First-principles data

| crystal | space group | system | method | remark | total energy minus that of the Cm configuration in which 58% of pairs are unlike [meV/atom] |
|---|---|---|---|---|---|
| Ga2Al2BAs5 | P1 | P1 atomic arrangement with 53% mixed pairs | DFT-PBEsol | doubtful: it relaxed to a cell whose proportions differ from the given one's by over 8% | 0.143 |
| ordered Hg0.5Zn0.5Se | Cm | Cm atomic arrangement with 54% mixed pairs | DFT-r2SCAN | doubtful: it includes the strain energy of another functional's geometry | 10.87 |